Simulation summary

Q: What does r²SCAN on r²SCAN+rVV10 geometries give for a surface Si atom (bonded to 3 O, and to F of the adsorbate; 2.3 Å below the adsorbate-free surface's top heavy atom) beside reacted F2 (split into CH3F (with CH3 from the slab, with no bond to the surface) and F (on Si)) on α-cristobalite SiO₂(101) with a surface Si–CH₃ density of 4.9 nm⁻² (surface coverage 0.61 nm⁻²) (remark: other products may be lower)?
A: The ground-state partial charge on Si from Bader analysis is 3.24 e and the net Bader charge of the core-ionized silicon atom, core-hole charge included is 3.54 e.

Q: What does r²SCAN on r²SCAN+rVV10 geometries give for a surface Si atom (bonded to H and 3 Si; 0.3 Å below the adsorbate-free surface's top heavy atom) beside reacted H2S (split into SH (on Si) and H (on Si)) on pristine p(2×2)-reconstructed Si(100) with buckled dimers (surface coverage 0.85 nm⁻²) (remark: other products may be lower)?
A: The ground-state partial charge on Si from Bader analysis is 0.73 e and the net Bader charge of the core-ionized silicon atom, core-hole charge included is -0.71 e.